DFT results

crystal	space group	case	theory	result
Zr2Sn intermetallic	P4/nmm	(100)-oriented surface, 4.1 Å film	r2SCAN	surface energy 1.68 J/m2
NaLuPo2(11-20) slab	R-3m	8.8 Å film	PBEsol+D3	computed smallest direct gap 1.324 eV
Mg6La3Zn3AsP8	P321	far pair	HSE06	shortest distance between the two As atoms 8.206 Å
In8PAs7	R3m	Zn-for-In substitution (Zn_In) (site 8 of 8), 12.5% Zn	LDA	computed gap between filled and empty levels 0.000 eV
La5NS4	R-3m	-	PET-OMat-S (machine-learned potential)	volume 23.9 Å³/atom
strontium gold tin germanide Sr2Au3Sn4Ge	C222	Pt-for-Au substitution (Pt_Au) (5-fold site), 1 in 9	HSE06	substitution energy -1.00 eV
Ti3VMoC5	Cm	-	PET-OMAD-S (machine-learned potential)	transverse speed of sound in a polycrystal 5.110 km/s; elastic Debye temperature 793.2 K
Ir4CuAuZn6 intermetallic	C2/m	-	HSE06	transverse speed of sound in a polycrystal 2.415 km/s; elastic Debye temperature 334.8 K
Nb8Mn intermetallic	I4/mmm	(100)-oriented surface, 4.8 Å film	r2SCAN	computed band gap 0.00 eV
SrBeAsH(11-20) slab	P3m1	5.9 Å film	r²SCAN+D3(BJ)	ionization potential 4.16 eV
Pt3Cu7 intermetallic	C2/m	(010)-oriented surface, 3.7 Å film	PBEsol	work function 4.99 eV
zirconium niobium telluride Zr3NbTe8	R-3m	Sb-for-Nb substitution (Sb_Nb), 1 in 4	rVV10	substitution energy 1.21 eV